Within HISS, the N dopant at the O site of amorphous In-Ga-O with cation ratio In:Ga = 1:2 (3-fold O site, pre-defect bonds to Ga of 1.87/1.88/2.04 Å) (remark: a learned potential made the glass; not checked against measurements, and a related check on crystals missed; a single hole may be bound too weakly; one site in one model) is found to have a U_eff of 0.10 eV.

Within r2SCAN+rVV10, wurtzite GaN with Gd on 41.7% of the cation sites (stress-free, one quasi-random Ga28Gd20N48 cell, single domain) (remark: this method missed its lab check) is found to have a d33 of 18.7 pm/V, a d31 of -8.8 pm/V, a d15 of -7.8 pm/V and an effective piezoelectric coefficient d33,f of a clamped film along c of 8.44 pm/V.

An O atom (neighbours Ga at 1.84 Å (which has 4 O), Zn at 1.93 Å (4 O), Zn at 2.05 Å (4 O), Zn at 2.27 Å (6 O)) in amorphous InGaZnO4 (defect-free, quenched sample 7, 1 eV broadening, energy scale calibrated to ZnO's measured peak) was studied in r2SCAN with a full core hole (remark: not checked against measurements; a learned potential made the glass), where its maximum cross-section σ_max of the 1st of 3 O K-edge absorption peaks equals 1.42 Mb, its O K-edge XAS intensity at the top of peak 2 of 3 (as a cross section) equals 0.90 Mb and its maximum cross-section of the 3rd of 3 peaks in the O K-edge absorption spectrum equals 0.58 Mb.

Within HSE06 + Boltzmann transport with a constant mean free path, Sc₂Ni₂In (P4/mbm, tetragonal) (crystal structure from r2SCAN) (remark: not checked against measurements) is found to have a three-axis average of the transverse orbital MR at a field-mean free path product of 100 T nm of 1.8 %, a three-axis average of the transverse orbital MR at a field-mean free path product of 1000 T nm of 32 %, an orbital magnetoresistance with field parallel to current (average of three axes, B times mean free path = 100 T nm) of 0.77 % and an orbital magnetoresistance with field parallel to current (average of three axes, B times mean free path = 1000 T nm) of 9.5 %.

Within r²SCAN, the Ni_Al defect in corundum (aluminum oxide) (q = +1) (remark: such values missed their lab check, which had only other elements) is found to have an initial-state Al 2p core-level shift ΔEB with respect to the perfect crystal for the atom at 2.6 Å from the defect centre of 0.58 eV, a mean initial-state Al 2p binding energy shift of 3 atoms at 2.8 Å from the defect centre, relative to the pristine crystal of 0.40 eV, a mean initial-state Al 2p binding energy shift of 2 atoms at 3.3 Å from the defect centre, relative to the pristine crystal of 0.36 eV and an initial-state Al 2p core-level shift ΔEB with respect to the perfect crystal for the atom at 3.5 Å from the defect centre of 0.45 eV.

MoCl5 adsorbed on a full inhibitor layer of butanethiol (bound by BuSH + OH* → C4H9S* + H2O; 5.6 per nm²), less one molecule per cell, on Cu₂O(100) with 5.6 bridging OH/nm² (model of native copper oxide) (supercell area 1.43 nm², p_gas = 10 Pa) was studied in transition-state theory on r2SCAN+rVV10 (remark: not checked against measurements; with estimated vibrations), where its log10 of the equilibrium fractional coverage of the molecular (non-dissociated) precursor state at 400 °C, ignoring its reactions equals -1.5.

gaseous HfCpF2 (name: (cyclopentadienyl)difluorohafnium) was studied in ωB97M-V//ωB97X-D3(BJ), where its Hf 5d character of the excess-electron orbital in the relaxed anion equals 48 %, its Hf 6s character of the excess-electron orbital in the relaxed anion equals 39 %, its C 2p character of the excess-electron orbital in the relaxed anion equals 7 %, its proportion of the added electron's orbital lying outside the occupied shells of the free atoms at the optimized anion geometry equals 6 % and its root-mean-square radius of the excess electron's orbital at the optimized anion geometry equals 2.2 angstrom.

An O atom (bonded to 1 Ga and 2 Zn; 2.91 Å from the defect) at an O vacancy (charge 0; the missing O was bonded to 1 Ga and 3 Zn; nearest metals Ga at 1.6 Å, Zn at 1.8 Å, Zn at 2.5 Å, Zn at 2.7 Å and Ga at 3.6 Å) in a-GaZnO (Ga:Zn = 1:1) was studied in LAK on r2SCAN geometries (remark: such values missed their lab check; a learned potential made the glass), where its ¹⁷O C_Q equals 5.09 MHz.

Within PBEsol ΔSCF on r2SCAN+rVV10 geometries, an In atom (in C2H6In; bonded to 2 C, and to 3 Ir of the surface) of the adsorbed product of the step InMe3 → InMe2* + Me* on bare (111)-oriented iridium surface (adsorbed at a surface density of 0.98 × 10¹⁴ per cm²) (remark: not checked against measurements; the product may have lower forms) is found to have a core-level In 3d5/2 binding-energy shift (relative to In bonded to 3 C in gaseous InMe3, after adding the adsorbate-free surface's work function) of -1.42 eV.

Within harmonic transition-state theory on optB88-vdW//rev-vdW-DF2, splitting of Rh(CH₂CHCH)(CO)₂* into Rh(CO)₂* + CH₂CHCH* on the mixed aluminum/rhodium-terminated RhAl(110) surface (remark: the same calculation in rev-vdW-DF2 missed its lab check on barriers; the saddle has no imaginary mode on a rigid slab) is found to have a log10(k1/s⁻¹), forward step, T = 200 °C of 8.5, a log10(k1/s⁻¹), forward step, T = 300 °C of 9.2, a log10(k1/s⁻¹), forward step, T = 400 °C of 9.8 and a log10(k_rev/s⁻¹) at 300 °C, per site at unit coverages of 10.5.

Within r2SCAN+rVV10, ClF₃ on α-cristobalite SiO₂ (101) with 4.9 CH₃ groups bonded to Si per square nanometre (not dissociated, surface concentration 0.61E14 cm-2) (remark: at best metastable, as a reacted form is lower in r2SCAN+rVV10) is found to have a shortest nonbonded Cl···O distance between adsorbate Cl and surface O of 2.51 angstrom and a largest adsorption-induced change in Cl-F bond length of 0.027 angstrom.

Within r²SCAN, the Taᵢ defect in CuAu-ordered GaAlAs₂ (alloy with ordered site occupancies) (remark: the spin is unsure; a lower state may be missing) is found to have a number of unpaired electrons in the +2 charge state of 3, a number of unpaired electrons in the +1 charge state of 2, a number of unpaired electrons in the 0 charge state of 1, a number of unpaired electrons in the -1 charge state of 0.0, a local magnetic moment on the Ta atom in charge state +2, within its PAW sphere of 1.47 Bohr magnetons and a local magnetic moment on the Ta atom in charge state +1, within its PAW sphere of 1.00 Bohr magnetons.

Within binary-encounter-Bethe (BEB) theory on Hartree-Fock orbitals with an ωB97M-V threshold, gaseous Ge(SH)4 (name: tetrakis(sulfanyl)germane) (remark: not checked against measurements) is found to have a total cross section for ionization by electron impact at 70 eV of 18.3 Å², a total cross section for ionization by electron impact at 100 eV of 17.1 Å², a total cross section for ionization by electron impact at 200 eV of 12.7 Å², a total cross section for ionization by electron impact at 500 eV of 7.09 Å² and a total cross section for ionization by electron impact at 1000 eV of 4.21 Å².

An O atom (bonded to 2 In and 2 Ga; 3.59 Å from the defect) at interstitial H (charge -1; as H on metal; nearest metals Ga at 1.7 Å, Ga at 1.8 Å, In at 2.7 Å, Zn at 3.0 Å and Ga at 3.3 Å) in amorphous In-Ga-Zn oxide (In:Ga:Zn = 2:1:2) was studied in HSE06 on r2SCAN geometries (remark: such values missed their lab check; a learned potential made the glass; usually not the lowest form at this charge; the sign means little, as η is near 1), where its ¹⁷O C_Q equals 2.01 MHz.

Within r2SCAN+rVV10, the band of the rock of NH2 bonded to Si (mixed with the Si-N stretch of NH2 bonded to Si; the lower in wavenumber of 2 such; 3 modes per cell) at the reacting site after the step N-H* + MoO2Cl2 → N-MoO2Cl* + HCl on Si(100)-(2×1), with one NH2 and one H on each dimer, and every NH2 on the same side of the row (1.2 nm² cell) (remark: the product may have lower forms) is found to have a lowest harmonic frequency in the band of 821 cm^-1 and a harmonic wavenumber of the highest mode in the band of 834 cm^-1.

Within B2GP-PLYP-D3(BJ)//ωB97X-D3(BJ), the gas-phase dissociation MoCp2Me2 → MoCp2Me + CH3 (remark: not checked against measurements) is found to have a bond cleavage energy at 0 K of 2.01 eV.